Within r²SCAN+rVV10, Re adatom/4H-SiC(0001):H (one H on each outermost Si) (including any reaction with the surface) (remark: this method missed its lab check; it reacts with the surface, and a lower structure may well be missing) is found to have a binding energy against the free atom (positive if bound) of 3.14 eV.

Within r²SCAN+rVV10, an individual Fe adatom on the TiN(111) slab whose next-layer N sites are saturated with adsorbed NH (unreacted with the surface) (remark: this method missed its lab check; rests on an intact structure that is metastable against reacting with the surface; an idealized termination) is found to have a binding energy against the free atom (positive if bound) of 2.87 eV.